interstitial O near the interface of amorphous HfO2 on amorphous InGa3Zn2O8, 6.3 Å into the amorphous InGa3Zn2O8 from interface 1, bonded to 1 Ga + 1 O at charge +1, bonded to 1 Ga + 1 In + 2 Zn at charge -2 by DFT-HSE06 (remark: one site in one model; shallow levels aren't counted) -> preferred charge state for a Fermi level at the valence band top of amorphous InGa3Zn2O8 1 e, stable charge state at the CBM of amorphous InGa3Zn2O8 -2 e
substitutional N on an O site near the amorphous Al2O3/amorphous InGa3Zn2O8 interface, 5.2 Å into the amorphous Al2O3 from interface 1, at a site bonded to 4 Al by DFT-r2SCAN (remark: one site in one model; shallow levels aren't counted; includes a wider rearrangement of the stack; a more oxidized form may be more stable) -> preferred charge state for a Fermi level at the valence band top of amorphous InGa3Zn2O8 5 e, stable charge state at the CBM of amorphous InGa3Zn2O8 -1 e